Simulation summary

Hf0.5Zr0.5O2:Ti (Pca2₁, Ti on 6.25% of cation sites), (111) film, +2% biaxial strain, Hf15Zr15Ti2O64 SQS cell, homogeneous polarization switching via Pbcm with O crossing the cation planes by DFT (LDA) (remark: not checked against measurements) -> ferroelectric switching energy barrier 155.5 meV per formula unit, energy of the switched state relative to the initial state, with the dopant sites unchanged 2.3 meV per formula unit, P_sp (half the switching charge along c) 71.4 μC cm⁻²
zinc- and titanium-codoped wurtzite AlN, with 12.5% and 12.5% of cation sites occupied, respectively, zero stress, single Al36Zn6Ti6N48 SQS, homogeneous polarization switching via the nonpolar h-BN-like phase by DFT-r2SCAN (remark: not checked against measurements) -> ferroelectric switching energy barrier 168.2 meV per formula unit, energy of the switched state relative to the initial state, with the dopant sites unchanged -4.2 meV per formula unit, P_sp (half the switching charge along c) 129.1 μC cm⁻²